Crystal, Functional, Remark, "Surface reaction energy ΔE, each adsorbate in its own cell [eV]"
"H-transfer step from adsorbed CH2CHCHCH to the Ir(100) surface, CH2CHCHCH* → CH2CHCCH* + H*", r2SCAN+rVV10//rev-vdW-DF2, not checked against measurements, -0.43
the reaction Al(Cp)* → Al* + (Cp)* on Al/Ru-terminated RuAl(110), rev-vdW-DF2, "this method puts whole depositions too far uphill; an adsorbate's ring lies on the surface, and has nearly left its metal", -0.39
"O-transfer step from adsorbed CH2CHCH(CH2)O to the Rh(100) surface, CH2CHCH(CH2)O* → CH2CHCHCH2* + O*", optB88-vdW//rev-vdW-DF2, not checked against measurements, -0.76